Simulation summary

At the r2SCAN on HSE06 geometries level, Ga-site Re (ReGa) in GaN (gallium nitride) (charge +3, spin 1/2, about Cs symmetry, nucleus: Ga with 4 N at 1.91 to 2.08 Å, 3.25 Å from the atom with the most spin, mean of 2 alike) shows a ⁶⁹Ga quadrupole coupling constant of 41.9 MHz and a local spin population from Voronoi analysis of 0.013 electrons.